Simulation summary

[TM] Pb4SnSe2Te3 (R3m) (remark: doubtful): electron effective mass m* = 0.14 m0
[r2SCAN+SOC] KIrS2 (P-3m1): electron effective mass m* = 0.48 m0
[DFT (r2SCAN)] RbFeF6 (R-3m) (remark: doubtful): electron effective mass m* = 6.38 m0
[TASK] K3Au3H4F2 (Cm) (remark: doubtful): electron effective mass m* = 0.90 m0
[DFT (PBEsol)] KAlSeTe (I2_12_12_1): electron effective mass m* = 0.24 m0
[TASK] SnGe5S2Te4 (Cm) (remark: doubtful): electron effective mass m* = 0.23 m0
[DFT (LDA)] ordered Cd0.75Zn0.25S0.25Te0.75 (R3m) (remark: doubtful: the gap is so narrow that the bands may be inverted): electron effective mass m* = 0.05 m0
[BEEF-vdW] ZrHf2S2Se4 (C2/m) (remark: doubtful): electron effective mass m* = 0.51 m0
[rVV10] SnGeSeTe (P21/m): electron effective mass m* = 0.19 m0
[DFT (PBEsol)] CsAlTe2 (I4/mcm) (remark: doubtful): electron effective mass m* = 0.38 m0
[DFT (PBEsol)] NbOClBr2 (C2): electron effective mass m* = 3.50 m0
[BLYP] CsAgZnTe2 (I-4m2): electron effective mass m* = 0.17 m0
[DFT (LDA)] Cs3Ag2Cl2Br3 (I4/mmm): electron effective mass m* = 0.33 m0
[GAM] Al6P3AsSb2 (P3m1) (remark: doubtful): electron effective mass m* = 0.23 m0
[DFT (PBEsol)] CsRb2SbF6 (R3): electron effective mass m* = 2.02 m0
[r2SCAN+rVV10] Ag2CdSiSSe3 (Cm): electron effective mass m* = 0.14 m0
[r2SCAN+rVV10] LiCuGa2SeS3 (P1): electron effective mass m* = 0.22 m0
[DFT (r2SCAN)] ordered Sc0.5Ga0.25Al0.25N (P4/mmm): electron effective mass m* = 0.31 m0
[HSE06+D3(BJ)] Bi3SbSe4Te2 (Cm): electron effective mass m* = 0.15 m0
[DFT (r2SCAN)] CsCdClBr2 (P2_1/m): electron effective mass m* = 0.43 m0
[HSE06+D3(BJ)] ScSbSeTe2 (C2/m): electron effective mass m* = 0.46 m0
[DFT (r2SCAN)] LiY2C3O9F (P-6m2) (remark: doubtful): electron effective mass m* = 1.82 m0
[LMBJ] ordered In0.2Al0.8As0.4Sb0.6 (Cm) (remark: doubtful): electron effective mass m* = 0.28 m0
[DFT (PBEsol)] Ga6Si5 (R-3c) (remark: doubtful: the gap is so narrow that the bands may be inverted): electron effective mass m* = 0.16 m0
[DFT (r2SCAN)] BaPdO3 (P6_3/mmc): electron effective mass m* = 1.06 m0
[DFT (LDA)] Al2BiSbO8 (Immm): electron effective mass m* = 0.21 m0
[DFT (r2SCAN)] Tl2Se5 (I4/m) (remark: doubtful): electron effective mass m* = 0.48 m0
[DFT (PBEsol)] RbCdClBr2 (P2_1/m): electron effective mass m* = 0.36 m0
[DFT (r2SCAN)] In2SeCl4 (I4/mmm) (remark: doubtful): electron effective mass m* = 0.88 m0
[r2SCAN-L] ordered Ga0.5Al0.5BN2 (R3m): electron effective mass m* = 0.43 m0
[rVV10+U] Cu2MgSiSeSTe2 (Cm): electron effective mass m* = 0.14 m0
[DFT (r2SCAN)] Al2B4N3P3 (C222): electron effective mass m* = 0.23 m0